hydrogen at the coincidence-lattice interface between Cu(111) and the Al-terminated (0001) face of wurtzite-structure AlN, solute coverage 1 atom per 0.72 nm², 13:9 coincidence cell, 13.9° rotation, AlN strained -2.2% and -2.2% / RPBE (remark: not checked against measurements; an idealized interface, with no sites tried inside the AlN) / minimum segregation energy over all sites, relative to an interstitial site in bulk Cu (negative if bound) -0.34 eV